Calculated properties

crystal & case & method & remark & result \\
\hline
amorphous SiO2 with 4.1×10¹⁴ OH/cm² & reaction [C2H2N3]* + Ru(tmm)(CO)3 → [C2H2N3]Ru(tmm)(CO)2* + CO (Ru(tmm)(CO)3 = tricarbonyl(trimethylenemethane)ruthenium) at a full inhibitor layer of 1,2,4-triazole (bound by triazole + OH* → C2H2N3* + H2O; 3.4 per nm²), 1.45 nm² supercell, gas pressure 10 Pa & transition-state theory on optB88-vdW//r²SCAN+rVV10 & not checked against measurements; an unconfirmed saddle; one patch of a glass that a learned potential made; the slab has a lower form; with estimated vibrations & Arrhenius activation energy of the reaction from the adsorbed state (250 °C) 1.76 eV; log10 of the rate constant of the reaction from the adsorbed state in s⁻¹ (250 °C) -5.0; log10 of the reverse rate constant in s⁻¹ (250 °C) 4.3; log10 of the reaction probability per collision (250 °C) -16.3 \\
amorphous Al2O3 with 7.2 OH per nm², carrying the product of MoCl5 → MoCl4* + Cl* (with one of the surface's O pulled off it and onto the Mo in the product's settled form, so that the unit has no bond to the surface) & reaction MoOCl4* + H2 → MoHOCl3* + HCl, 1.11 nm² supercell, gas pressure 10 Pa & transition-state theory on HSE06-D3(BJ)//r²SCAN+rVV10 & not checked against measurements; one patch of a glass that a learned potential made; the precursor's own reaction is doubtful; the slab has a lower form & Arrhenius activation energy of the reaction from the adsorbed state (250 °C) 1.03 eV; log10 of the rate constant of the reaction from the adsorbed state in s⁻¹ (250 °C) -0.4; log10 of the reverse rate constant in s⁻¹ (250 °C) 9.9; Arrhenius activation energy of desorption of the gaseous product (250 °C) 0.42 eV; log10 of the rate constant of desorption of the gaseous product in s⁻¹ (250 °C) 11.2; log10 of the reaction probability per collision (250 °C) -12.4 \\
bare NiAl(110) slab & reaction Hf(NMe2)4 → C8H23HfN4* + H* (by C-H scission; Hf(NMe2)4 = tetrakis(dimethylamido)hafnium) at a full inhibitor layer of aniline (bound by aniline → C6H6N* + ½ H2; 4.3 per nm²), less one molecule per cell,, 0.92 nm² supercell, gas pressure 10 Pa & transition-state theory on rev-vdW-DF2//r²SCAN+rVV10 & not checked against measurements; crowded by its periodic images; with estimated vibrations & Arrhenius activation energy of the reaction from the adsorbed state (250 °C) 1.40 eV; log10 of the rate constant of the reaction from the adsorbed state in s⁻¹ (250 °C) -4.9 \\
bare TiN(100) & reaction SiMe(NMe2)3 → C7H20N3Si* + H* (by C-H scission, on the surface's metal atoms; SiMe(NMe2)3 = tris(dimethylamino)(methyl)silane), 1.16 nm² cell, gas at 10 Pa & transition-state theory on rev-vdW-DF2//r²SCAN+rVV10 & this method missed its lab check on sticking probabilities & Arrhenius activation energy of the reaction from the adsorbed state (250 °C) 1.49 eV; log10 of the rate constant of the reaction from the adsorbed state in s⁻¹ (250 °C) -1.7; log10 of the reverse rate constant in s⁻¹ (250 °C) 3.2; log10 of the reaction probability per collision (250 °C) -14.5 \\
a-Si3N4 slab terminated by NH2 (4.3 nm⁻²) and NH (4.3 nm⁻²) & reaction N-H* + HfCp(NMe2)3 → N-Hf(C5H5)(NMe2)2* + HNMe2 (HfCp(NMe2)3 = (cyclopentadienyl)tris(dimethylamido)hafnium) at a full inhibitor layer of butanoic acid (bound by nPrCOOH + NH2* → C4H7O2* + NH3; 4.3 per nm²), 1.16 nm² supercell, gas pressure 10 Pa & transition-state theory on ωB97M-V//r²SCAN+rVV10 & not checked against measurements; from a constrained structure, not a true saddle; its edge-sharing tetrahedra may be unusually reactive; one patch of a glass that a learned potential made; the slab has a lower form; with estimated vibrations & Arrhenius activation energy of the reaction from the adsorbed state (250 °C) 5.25 eV; log10 of the rate constant of the reaction from the adsorbed state in s⁻¹ (250 °C) -39.6; log10 of the reaction probability per collision (250 °C) -50.0 \\
clean Ru(0001) & reaction CF3COOH → O2CCF3* + H*, 1.01 nm² supercell, gas pressure 10 Pa & transition-state theory on rev-vdW-DF2//r²SCAN+rVV10 & this method missed its lab check on sticking probabilities & Arrhenius activation energy of the reaction from the adsorbed state (250 °C) 0.38 eV; log10 of the rate constant of the reaction from the adsorbed state in s⁻¹ (250 °C) 10.6; log10 of the reverse rate constant in s⁻¹ (250 °C) 1.2; log10 of the reaction probability per collision (250 °C) 0.0 \\
amorphous HfO2 with 6.7×10¹⁴ OH/cm² & reaction O-H* + Hf(OtBu)4 → O-Hf(OtBu)3* + tBuOH (Hf(OtBu)4 = tetrakis(tert-butoxo)hafnium) at a full inhibitor layer of butanethiol (bound by BuSH + OH* → C4H9S* + H2O; 3.3 per nm²), less one molecule per cell,, 1.19 nm² supercell, gas pressure 10 Pa & transition-state theory on r²SCAN+rVV10 & not checked against measurements; an unconfirmed saddle; crowded by its periodic images; one patch of a glass that a learned potential made; with estimated vibrations & Arrhenius activation energy of the reaction from the adsorbed state (250 °C) 0.21 eV; log10 of the prefactor of the reaction from the adsorbed state in s⁻¹ (250 °C) 10.4; log10 of the rate constant of the reaction from the adsorbed state in s⁻¹ (250 °C) 8.4 \\
clean Cu(111) & reaction [CH3S]* + Hf(NMe2)4 → NMe2* + [CH3S]Hf(NMe2)3 (Hf(NMe2)4 = tetrakis(dimethylamido)hafnium) at a full inhibitor layer of methanethiol (bound by MeSH → CH3S* + ½ H2; 6.1 per nm²), less one molecule per cell,, 1.48 nm² supercell, gas pressure 10 Pa & transition-state theory on r²SCAN+rVV10 & not checked against measurements; with estimated vibrations & Arrhenius activation energy of the reaction from the adsorbed state (250 °C) 0.70 eV; log10 of the prefactor of the reaction from the adsorbed state in s⁻¹ (250 °C) 13.1; log10 of the rate constant of the reaction from the adsorbed state in s⁻¹ (250 °C) 6.4; log10 of the reverse rate constant in s⁻¹ (250 °C) 9.9; Arrhenius activation energy of desorption of the gaseous product (250 °C) 1.35 eV; log10 of the prefactor of desorption of the gaseous product in s⁻¹ (250 °C) 21.0 \\
amorphous TiO2 with 4.1×10¹⁴ OH/cm² & reaction O-H* + MoCl5 → O-MoCl4* + HCl, 1.46 nm² supercell, gas pressure 10 Pa & transition-state theory on rev-vdW-DF2//r²SCAN+rVV10 & this method missed its lab check on sticking probabilities; includes a surface proton's move; one patch of a glass that a learned potential made; with estimated vibrations & Arrhenius activation energy of the reaction from the adsorbed state (250 °C) 0.50 eV; log10 of the rate constant of the reaction from the adsorbed state in s⁻¹ (250 °C) 7.9 \\
clean W(110) & reaction Hf(NMe2)4 → C8H23HfN4* + H* (by C-H scission; Hf(NMe2)4 = tetrakis(dimethylamido)hafnium) at a full inhibitor layer of ethanethiol (bound by EtSH → C2H5S* + ½ H2; 6.1 per nm²), 1.48 nm² supercell, gas pressure 10 Pa & transition-state theory on r²SCAN+rVV10 & not checked against measurements; the inhibitors move aside, over an unknown barrier; with estimated vibrations & Arrhenius activation energy of the reaction from the adsorbed state (250 °C) 2.10 eV; log10 of the prefactor of the reaction from the adsorbed state in s⁻¹ (250 °C) 8.5; log10 of the rate constant of the reaction from the adsorbed state in s⁻¹ (250 °C) -11.7; log10 of the reaction probability per collision (250 °C) -26.6 \\